Calculated properties

Compound; Space group; Case; Theory; Remark; Activation energy of diffusion at a fixed vacancy concentration [eV]
Ru2Al3; I4/mmm, No. 139; vacancy-mediated migration of chromium, on Al's site, paired with a vacancy of Al; RPBE on r²SCAN geometries; "the same calculation in r2SCAN missed its lab check; an upper bound"; 0.57
HfC (hafnium(IV) carbide); Fm-3m, No. 225; vacancy-mediated migration of cadmium, on Hf's site, paired with a vacancy of Hf; optB86b-vdW on r²SCAN geometries; "the same calculation in r2SCAN missed its lab check; a lower resting form isn't counted; a lower path may be missing"; 1.75
RuTi; Pm-3m, No. 221; vacancy-mediated migration of hafnium, starting from Hf on Ru's site and a vacancy of Ru, whose lowest pair has Hf moved to Ti's site; r²SCAN; "this method missed its lab check; a structure wasn't relaxed in its final electronic state; may not be converged with the cell's size; an upper bound"; 3.51